Calculated properties

Formula; Space group; System; Theory; Result
trigonal WV2CrN4; No. 156; P3m1 order with 9% unlike pairs; DFT (r2SCAN); "electronic density of states near the Fermi level (within about 0.4 eV) 0.560 states/eV per atom; total energy with respect to the P-6m2 configuration with 18% unlike-atom pairs 13.14 meV per atom"
orthorhombic ordered Hf0.5Ti0.5Au4Zn3; No. 65; +2.4% uniaxial strain along [100]; mBEEF; electronic density of states near the Fermi level (within about 0.4 eV) 0.419 states/eV per atom